Within DFT-PBEsol, ordered Sc$_{0.5}$Ga$_{0.5}$N (space group P3m1) is found to have a theoretical density of 4.633 g cm⁻³, a mean nearest-neighbour (NN) spacing of 1.984 Å, a length of lattice vector a of 3.359 Å, a c-axis lattice parameter of 5.235 Å and a ⟨d$_{NN}$⟩ (Sc site, 4-fold coordination) of 2.060 Å. Measurements on Ag2Se (P212121) find a band gap of 0.08 eV (293 K). Ag2Se (space group Pn-3m) was studied in PBE0@PBE, where its theoretical electronic band gap equals 3.3 eV. Mo3ReS8 (space group P-6m2) was studied in PET-MAD-S 1.6 (machine-learned potential) (remark: doubtful: it includes the strain energy of another functional's geometry), where its ΔH$_{f}$ equals -0.8 eV atom⁻¹. When unstrained CaF2 (fluorite, Fm-3m) is measured, the static permittivity is 6.8 (298 K, colourless). Within DFT (LDA), CaF2 (space group Fm-3m) (+1% biaxial strain in the (111) plane, other dimensions held) is found to have a static k value of 8. Co$_{2}$PtNi$_{2}$ (space group R3m) (+2.4% (0001) biaxial strain) was studied in DFT-PBEsol, where its length of lattice vector a equals 2.624 Å, its c-axis lattice parameter equals 30.17 Å, its theoretical density equals 11.91 g cm⁻³, its mean nearest-neighbour (NN) spacing equals 2.470 Å, its shortest Pt–neighbor distance in the first coordination shell equals 2.622 Å and its maximum distance from Pt to its first-shell neighbors equals 2.645 Å. Sn$_{2}$Ge$_{3}$Se$_{3}$Te$_{2}$ (space group R3m) was studied in DFT-PBE, where its average electron effective mass equals 0.39 m_0. Within DFT-r2SCAN, SrNbO$_{3}$ (space group P4/mbm) (ε_[001] = -0.8%, uniaxial) is found to have an average DOS within approximately ±0.2 eV of the Fermi level of 0.242 states/eV per atom. Pb$_{2}$BiTaO$_{6}$ (space group Fm$\bar{3}$m) was studied in PW91, where its theoretical electronic band gap equals 0.7 eV. manganese gallium nitride (space group Pm$\bar{3}$m) (-0.8% (001) biaxial strain) was studied in PET-OMat-S (machine-learned potential), where its strain energy E$_{s}$ equals 1.370 meV atom⁻¹ and its half-trace of the in-plane stress tensor (compression negative) equals -2.685 GPa. Within PBE+D3(BJ), ordered Ge$_{1.5}$Si$_{1.5}$N$_{4}$ (space group R3) (remark: doubtful) is found to have a hole eff. mass (directional harmonic avg.) of 1.488 m_0. FeMn$_{2}$Ni (space group P2/m) was studied in DFT-PBEsol (remark: doubtful), where its theoretical density equals 8.775 g cm⁻³, its mean nearest-neighbour (NN) spacing equals 2.461 Å, its length of lattice vector a equals 4.268 Å, its b lattice parameter equals 2.470 Å, its c-axis lattice parameter equals 4.278 Å and its angle between the a and c axes of the conventional cell equals 109.7 °. ordered In$_{0.375}$Ga$_{0.625}$P (space group Pm) was studied in HSE06@PBE, where its theoretical E$_{g}$^dir equals 1.905 eV.